DFT results

crystal & symmetry & case & method & remark & result \\
\hline
amorphous Si3N4 with 4.3 NH2 and 4.3 NH per nm², carrying the product of Mo(CO)6 → Mo(CO)5* + CO & - & H2 adsorbed, 1.16 nm² periodic slab model & r2SCAN+rVV10 & not checked against measurements; one patch of a glass that a learned potential made; the slab has a lower form & adsorption energy for molecular (undissociated) adsorption, negative if favourable -0.10 eV \\
gas-phase dissociative ionization e⁻ + Mo(NtBu)Me → MoMe + NtBu⁺ (rearranged) + 2 e⁻ & - & - & PBE0-D3(BJ)//ωB97X-D3(BJ) & not checked against measurements & thermodynamic threshold energy at 0 K 9.94 eV \\
β-brass (ZnCu) & Pm3̄m, no. 221 & r2SCAN lattice parameters and atomic positions & LAK & - & ballistic conductance per unit area across the (001) plane 1.03 ×10¹⁵ S/m²; ballistic conductance per unit area across the (110) plane 1.02 ×10¹⁵ S/m²; ballistic conductance per unit area across the (111) plane 1.08 ×10¹⁵ S/m² \\
α-tin monoxide & P4/nmm, no. 129 & Li interstitial (Liᵢ) & r2SCAN+rVV10 with HSE06 band edges + a hydrogenic model with r2SCAN's band mass & an unsure finite-size correction; a lower state may be missing; this method missed its lab check & (0/+) CTL above the VBM 0.26 eV; (0/+) CTL below the CBM 0.01 eV \\
CH2CCH2 adsorbed on Pt(111) & - & - & optB88-vdW//rev-vdW-DF2 & the same calculation in rev-vdW-DF2 missed its lab check & E_ads (negative if bound) -2.28 eV; formation energy w.r.t. CH₄(g) + H₂(g) 2.36 eV \\
gas-phase reaction MoOCl3 → MoCl3 + O & - & - & r2SCAN-D4//PBE0-D3(BJ) & not checked against measurements & bond dissociation enthalpy, ΔH_298 613.5 kJ mol⁻¹ \\
the reaction MoO2I2* + AlH2* → AlH2I* + MoO2I* on Mo(110) & - & - & harmonic transition-state theory on RPBE//rev-vdW-DF2 & no saddle, and the path may rise further & log10 of the forward rate coefficient in s⁻¹ per surface site at 200 °C, for unit coverages of the reactants -0.5; log10 of the forward rate coefficient in s⁻¹ per surface site at 300 °C, for unit coverages of the reactants 1.6; log10 of the forward rate coefficient in s⁻¹ per surface site at 400 °C, for unit coverages of the reactants 3.2 \\
InGaZnO₄ (IGZO) & P2/m, no. 10 & Sn–vacancy defect pair (Sn_In–V_O), ordered cation sublattice, sites In(6 O, d̄ = 2.19 Å) and O(3 In + 1 Zn, d̄ = 2.12 Å), M = 1 μB at q = +2 and 0 μB at q = +1 & r²SCAN & one charge is never the lowest (negative U); the pair isn't bound at some charges; from an extrapolated curve; such barriers missed their lab check, and real ones can be far lower & classical hole-capture energy barrier from the crossing of the configuration-coordinate curves, initial charge +1 0.00 eV \\
isolated neutral Kr–Pd diatomic system & - & for the lowest-energy unrestricted determinant found & scalar-relativistic r2SCAN & - & ⟨S^2⟩ at 0.3 Å separation 0.00; ⟨S^2⟩ at 0.35 Å separation 2.00; ⟨S^2⟩ at 0.4 Å separation 1.00; ⟨S^2⟩ at 0.45 Å separation 2.00; ⟨S^2⟩ at 0.5 Å separation 2.00; ⟨S^2⟩ at 0.6 Å separation 0.78 \\
strontium-doped tetragonal HfO₂ (space group P42/nmc) with Sr on 6.25% of its cation sites and compensating vacancies on 3.12% of its O sites & - & zero pressure, one Hf₃₀Sr₂O₆₂ SQS & HSE06 & not checked against measurements; the tetragonal cell is distorted, and is tetragonal only on average & direction-averaged optical permittivity 4.33 \\
gaseous ZnMe(OCH2CF3) & - & name: methyl(2,2,2-trifluoroethoxo)zinc & ωB97M-V//ωB97X-D3(BJ) & - & Zn 4s character of the added electron's orbital in the geometry-optimised anion 44 %; C 2p character of the added electron's orbital in the geometry-optimised anion 12 %; C 2s character of the added electron's orbital in the geometry-optimised anion 5 %; O 2p character of the added electron's orbital in the geometry-optimised anion 5 %; fraction of the excess-electron orbital not spanned by the occupied free-atom shells at the anion equilibrium geometry 31 %; r_rms of the extra electron's orbital in the relaxed anion 2.4 Å \\
the reaction CH2CCH* → CH2C* + CH* on Ru(0001) & - & - & RPBE//rev-vdW-DF2 & - & barrier height from the adsorbed reactant to the transition state 0.77 eV \\